formula  symmetry  system  method  remark  result
K3Fe2O4  Fdd2, no. 43  -  r²SCAN+U  without LO-TO splitting  highest zone-center phonon 667 cm-1
CuNb13O33  C2/m, no. 12  electrons  HSE06+SOC  -  Seebeck coefficient at 300 K (doping 1e+18 per cm³) -519 μV/K; Seebeck coefficient at 300 K (doping 1e+19 per cm³) -320 μV/K; Seebeck coefficient at 300 K (doping 1e+20 per cm³) -119 μV/K; Seebeck coefficient at 300 K (doping 1e+21 per cm³) -24 μV/K